DFT results

Na₂SnSe₃ in Cc, #9 by r²SCAN+rVV10 => bulk modulus 20 GPa
Sr₈Pd₂₃MoO₃₂ in I-4m2, #119 by r2SCAN meta-GGA => bulk modulus 171 GPa
Ca₂Cu₁₇ in R-3m, #166 by r2SCAN meta-GGA => bulk modulus 117 GPa
Ba₂Ir₃O₈ in C2/m, #12 by r²SCAN+rVV10 => bulk modulus 125 GPa
Hg₈Cd₃RuTe₁₂ in P1, #1 by r²SCAN+rVV10 => bulk modulus 43 GPa
SmMgIn in P-62m, #189 by r2SCAN meta-GGA => bulk modulus 56 GPa
Ag₃SbTe₃ in Pnma, #62 by r²SCAN+rVV10 => bulk modulus 24 GPa
Na₅GdMo₄O₁₆ in I4₁/a, #88 by r2SCAN meta-GGA => bulk modulus 55 GPa
K₂Cu₂Te₅ in Cmcm, #63 by r²SCAN+rVV10 => bulk modulus 29 GPa
La₃AlTe₆ in Cmc2₁, #36 by r2SCAN meta-GGA => bulk modulus 38 GPa
Co₂Al in P-3m1, #164 by r2SCAN meta-GGA => bulk modulus 177 GPa
CuIn₁₅Sb₈P₈ in C2, #5 by r²SCAN+rVV10 => bulk modulus 57 GPa
Hf₄MnBi₂ in I4/mcm, #140 by r²SCAN+rVV10 => bulk modulus 87 GPa
SnTa₃S₆ in P6₃/mcm, #193 by r²SCAN+rVV10 => bulk modulus 72 GPa
Bi₂S in P-3m1, #164 by r²SCAN+rVV10 => bulk modulus 38 GPa
ScPt₂In₂ in Pmmn, #59 by r²SCAN+rVV10 => bulk modulus 125 GPa
Ba₃InN in C2/m, #12 by r2SCAN meta-GGA => bulk modulus 20 GPa
Hf₃Fe₂Si₃ in Cmcm, #63 by r2SCAN meta-GGA => bulk modulus 159 GPa
YAgCd2 in Cmcm by r²SCAN+rVV10 => bulk modulus 73 GPa
NaZn₂InTe₄ in I-42m, #121 by r²SCAN+rVV10 => bulk modulus 38 GPa
Ac₃Pt₈Au in R3m, #160 by r2SCAN meta-GGA => bulk modulus 139 GPa
ZnC₄N₂H₁₄Br₄ in P2₁/c, #14 by r²SCAN+D4 => bulk modulus 21 GPa
Y₁₅ScAu₁₆ in Fm-3m, #225 by r2SCAN meta-GGA => bulk modulus 96 GPa
Ba₂CrNbO₆ in P6₃/mmc, #194 by r2SCAN meta-GGA => bulk modulus 149 GPa
BaSn₂O₂(OH)₂ in P2₁/m, #11 by r²SCAN+rVV10 => bulk modulus 33 GPa
LuPtGa₅ in P4/mmm, #123 by r2SCAN meta-GGA => bulk modulus 97 GPa
Lu3Co2Si3 in Cmcm by r2SCAN meta-GGA => bulk modulus 116 GPa
Ba₅OS₄ in I4, #79 by r²SCAN+rVV10 => bulk modulus 45 GPa
RbCeTe₂ in R-3m, #166 by r2SCAN meta-GGA => bulk modulus 27 GPa
Th₃Ni₄Si₄ in Immm, #71 by r2SCAN meta-GGA => bulk modulus 140 GPa
Li5GaGe2O8 in Pc by r2SCAN meta-GGA => bulk modulus 82 GPa
Ga₂BiP in I-42d, #122 by r²SCAN+rVV10 => bulk modulus 63 GPa